{"formula": "tetragonal Bi3CsMg4", "sg": "P4/mmm", "xc": "r2SCAN", "lattice constant a [angstrom]": 4.834, "c-axis lattice parameter [angstrom]": 11.62}
{"formula": "tetragonal Au3Ge4La2Pd", "sg": "P4mm", "case": "silver at the gold position (Ag_{Au}) (5-fold site), 1 in every 12 substituted", "xc": "r2SCAN", "lattice constant a [angstrom]": 4.466, "c-axis lattice parameter [angstrom]": 10.34, "average distance from the dopant site to its 5 nearest neighbors [angstrom]": 2.602, "per-atom volume change ΔV/V0 [%]": 0.043}
{"formula": "monoclinic PSe2SiY4", "sg": "P2/m", "xc": "r2SCAN", "lattice constant a [angstrom]": 7.059, "unit cell dimension b [angstrom]": 4.073, "c-axis lattice parameter [angstrom]": 7.121, "ρ [g/cm3]": 4.920, "average nearest-neighbor distance [angstrom]": 2.855, "∠(a, c) of the conventional cell [°]": 109.3}
{"formula": "rhombohedral Na2O6SiTe", "sg": "R3", "xc": "HSE06", "lattice constant a [angstrom]": 4.974, "c-axis lattice parameter [angstrom]": 15.99}
{"formula": "hexagonal Hf5Si3", "sg": "P63/mcm", "case": "rhodium at the hafnium position (Rh_{Hf}) (15-fold site), 1 in every 20 substituted", "xc": "r2SCAN", "lattice constant a [angstrom]": 7.840, "c-axis lattice parameter [angstrom]": 5.478, "average distance from the dopant site to its 15 nearest neighbors [angstrom]": 3.142, "per-atom volume change ΔV/V0 [%]": -1.071}
{"formula": "cubic Ba2MgMoO6", "sg": "Fm-3m", "case": "zinc at the magnesium position (Zn_{Mg}), 1 in every 4 substituted", "xc": "r2SCAN", "lattice constant a [angstrom]": 8.101, "average distance from the dopant site to its 6 nearest neighbors [angstrom]": 2.126, "per-atom volume change ΔV/V0 [%]": 0.207}
{"formula": "skippenite (Bi2Se2Te)", "sg": "R-3m", "case": "Br substituting for Se, 1 in 14", "xc": "r²SCAN+D3(BJ)", "lattice constant a [angstrom]": 4.272, "c-axis lattice parameter [angstrom]": 29.77, "average distance from the dopant site to its 3 nearest neighbors [angstrom]": 3.081, "per-atom volume change ΔV/V0 [%]": 1.111}
{"formula": "Li4OBr2", "sg": "I4/mmm", "xc": "HSE06", "lattice constant a [angstrom]": 3.900, "c-axis lattice parameter [angstrom]": 13.84, "ρ [g/cm3]": 3.212, "average nearest-neighbor distance [angstrom]": 2.151, "minimum atomic pair distance r_min [angstrom]": 1.875}
{"formula": "tetragonal As3Ga4InP2", "sg": "I-4m2", "xc": "r2SCAN", "lattice constant a [angstrom]": 4.003, "c-axis lattice parameter [angstrom]": 28.45}
{"formula": "Mo3S2Se8W2", "case": "aluminum at the molybdenum position (Al_{Mo}) (site 3 of 3) in a sheet, 1 in every 6 substituted", "xc": "PBEsol", "lattice constant a [angstrom]": 3.249, "unit cell dimension b [angstrom]": 28.48, "vertical distance between the top and bottom atoms [angstrom]": 3.544, "average distance from the dopant site to its 6 nearest neighbors [angstrom]": 2.527, "relative variation of the area per atom [%]": 1.726}
{"formula": "monoclinic Al4As3B2Sb3", "sg": "Cm", "case": "selenium at the arsenic position (Se_{As}) (next to 1 B), 11.1% Se-doped", "xc": "r2SCAN", "lattice constant a [angstrom]": 17.33, "unit cell dimension b [angstrom]": 3.992, "c-axis lattice parameter [angstrom]": 8.004, "⟨dNN⟩ at the dopant site [angstrom]": 2.240, "per-atom volume change ΔV/V0 [%]": 0.283}
{"formula": "Ca3STe2", "sg": "P-3m1", "xc": "PBEsol", "lattice constant a [angstrom]": 4.286, "c-axis lattice parameter [angstrom]": 10.59}
{"formula": "tetragonal GeSe2", "sg": "I-42d", "case": "palladium at the germanium position (Pd_{Ge}), 1 in every 16 substituted", "xc": "r2SCAN", "lattice constant a [angstrom]": 5.985, "c-axis lattice parameter [angstrom]": 9.405, "average distance from the dopant site to its 4 nearest neighbors [angstrom]": 2.414, "per-atom volume change ΔV/V0 [%]": -0.485}
{"formula": "cubic AuMoTi2", "sg": "Fm-3m", "xc": "r2SCAN", "lattice constant a [angstrom]": 6.349, "ρ [g/cm3]": 10.09, "average nearest-neighbor distance [angstrom]": 2.749, "minimum atomic pair distance r_min [angstrom]": 2.749}
{"formula": "tetragonal Al6NbV", "sg": "P4/mmm", "case": "tungsten at the vanadium position (W_{V}), 1 in every 4 substituted", "xc": "r2SCAN", "lattice constant a [angstrom]": 3.798, "c-axis lattice parameter [angstrom]": 8.405, "average distance from the dopant site to its 12 nearest neighbors [angstrom]": 2.775, "per-atom volume change ΔV/V0 [%]": 0.242}
{"formula": "rhombohedral Al3In2N5", "sg": "R3m", "case": "gallium at the indium position (Ga_{In}) (site 2 of 2), 1 in every 6 substituted", "xc": "PBEsol", "lattice constant a [angstrom]": 3.237, "c-axis lattice parameter [angstrom]": 40.05, "average distance from the dopant site to its 4 nearest neighbors [angstrom]": 1.939, "per-atom volume change ΔV/V0 [%]": -2.204}
{"formula": "Mg3CdS4", "sg": "P-43m", "case": "Se substituting for S, 1 in 16", "xc": "r2SCAN", "lattice constant a [angstrom]": 5.731, "average distance from the dopant site to its 4 nearest neighbors [angstrom]": 2.570, "per-atom volume change ΔV/V0 [%]": 0.898}
{"formula": "tetragonal Mg6O8VZn", "sg": "P4/mmm", "xc": "HSE06", "lattice constant a [angstrom]": 4.236, "c-axis lattice parameter [angstrom]": 8.442}
{"formula": "triclinic C5Nb5Zr", "sg": "P-1", "case": "hafnium at the niobium position (Hf_{Nb}) (site 2 of 3), 1 in every 15 substituted", "xc": "r2SCAN", "lattice constant a [angstrom]": 4.548, "unit cell dimension b [angstrom]": 5.516, "c-axis lattice parameter [angstrom]": 6.353, "average distance from the dopant site to its 5 nearest neighbors [angstrom]": 2.259, "per-atom volume change ΔV/V0 [%]": 0.633}
{"formula": "trigonal Ge6Hf5Mo5", "sg": "P321", "xc": "r2SCAN", "lattice constant a [angstrom]": 7.724, "c-axis lattice parameter [angstrom]": 5.293}
{"formula": "tetragonal AuGe5Y8", "sg": "I-4", "case": "gallium at the germanium position (Ga_{Ge}) (site 1 of 2), 1 in every 10 substituted", "xc": "r2SCAN", "lattice constant a [angstrom]": 8.831, "c-axis lattice parameter [angstrom]": 8.924, "average distance from the dopant site to its 8 nearest neighbors [angstrom]": 3.068, "per-atom volume change ΔV/V0 [%]": 0.273}
{"formula": "epsilon-InSe", "sg": "P-6m2", "case": "Ni substituting for In (site 2 of 2), 1 in 16", "xc": "r²SCAN+D3(BJ)", "lattice constant a [angstrom]": 4.024, "c-axis lattice parameter [angstrom]": 16.46, "average distance from the dopant site to its 4 nearest neighbors [angstrom]": 2.381, "per-atom volume change ΔV/V0 [%]": -2.385}
{"formula": "TiMn3Ir2Al2", "sg": "P-4m2", "case": "Ta substituting for Ti, 1 in 4", "xc": "PBEsol", "remark": "doubtful", "lattice constant a [angstrom]": 4.178, "c-axis lattice parameter [angstrom]": 5.916, "average distance from the dopant site to its 8 nearest neighbors [angstrom]": 2.599, "per-atom volume change ΔV/V0 [%]": 0.608}
{"formula": "orthorhombic Al3In5Sb8", "sg": "Amm2", "case": "tellurium at the antimony position (Te_{Sb}) (site 4 of 6), 1 in every 16 substituted", "xc": "r2SCAN", "lattice constant a [angstrom]": 4.536, "unit cell dimension b [angstrom]": 9.149, "c-axis lattice parameter [angstrom]": 25.65, "average distance from the dopant site to its 4 nearest neighbors [angstrom]": 2.860, "per-atom volume change ΔV/V0 [%]": 1.098}
{"formula": "ferroelectric LiO3Ta", "sg": "R3c", "case": "rhodium at the tantalum position (Rh_{Ta}), 1 in every 8 substituted", "xc": "r2SCAN", "lattice constant a [angstrom]": 5.122, "c-axis lattice parameter [angstrom]": 13.76, "average distance from the dopant site to its 6 nearest neighbors [angstrom]": 1.966, "per-atom volume change ΔV/V0 [%]": -1.034}
{"formula": "Cs2PSe5", "sg": "P-1", "xc": "r2SCAN", "lattice constant a [angstrom]": 7.500, "unit cell dimension b [angstrom]": 7.615, "c-axis lattice parameter [angstrom]": 10.32}
{"formula": "monoclinic CaPS3", "sg": "P21/c", "case": "oxygen at the sulfur position (O_{S}) (site 3 of 3), 1 in every 24 substituted", "xc": "HSE06", "lattice constant a [angstrom]": 6.569, "unit cell dimension b [angstrom]": 7.298, "c-axis lattice parameter [angstrom]": 11.17, "⟨dNN⟩ at the dopant site [angstrom]": 1.522, "per-atom volume change ΔV/V0 [%]": -0.904}
{"formula": "trigonal Al5InP3Sb3", "sg": "P3m1", "case": "lead at the indium position (Pb_{In}), 1 in every 4 substituted", "xc": "r2SCAN", "lattice constant a [angstrom]": 4.138, "c-axis lattice parameter [angstrom]": 20.67, "average distance from the dopant site to its 4 nearest neighbors [angstrom]": 2.891, "per-atom volume change ΔV/V0 [%]": -0.348}
{"formula": "cubic BiSb3Y4", "sg": "Pm-3m", "xc": "r2SCAN", "lattice constant a [angstrom]": 6.239}
{"formula": "orthorhombic Cl2Ti", "sg": "Fmm2", "xc": "r²SCAN+D3(BJ)", "lattice constant a [angstrom]": 3.250, "unit cell dimension b [angstrom]": 12.57, "c-axis lattice parameter [angstrom]": 5.610}
{"formula": "scheelite-type MoO4Sr", "case": "yttrium at the molybdenum position (Y_{Mo}), 12.5% Y-doped", "xc": "HSE06", "lattice constant a [angstrom]": 5.485, "c-axis lattice parameter [angstrom]": 12.04, "average distance from the dopant site to its 4 nearest neighbors [angstrom]": 2.131, "per-atom volume change ΔV/V0 [%]": 2.203}
{"formula": "orthorhombic As2Rb2Si", "sg": "Ibam", "xc": "HSE06", "lattice constant a [angstrom]": 7.341, "unit cell dimension b [angstrom]": 13.89, "c-axis lattice parameter [angstrom]": 6.418}